crystal; system; theory; remark; result
defect complex of an oxygen vacancy and an added nitrogen atom near the a-HfO₂/a-InGaZn₄O₇ heterointerface; 0.9 Å into the a-InGaZn₄O₇ from interface 2; HSE06 hybrid DFT; "one site in one model; one charge is only metastable; the glass itself may hold the carrier; includes a wider rearrangement of the stack; this method missed its lab check"; transition level above valence band of amorphous InGaZn4O7 (+4/+3) 2.48 eV
an O vacancy with added N near the interface of amorphous Al2O3 on amorphous InGaZn4O7; 0.2 Å into the amorphous InGaZn4O7 from interface 2; HSE06 hybrid DFT; "one site in one model; one charge is only metastable; the glass itself may hold the carrier; this method missed its lab check"; transition level above valence band of amorphous InGaZn4O7 (+2/+1) 2.51 eV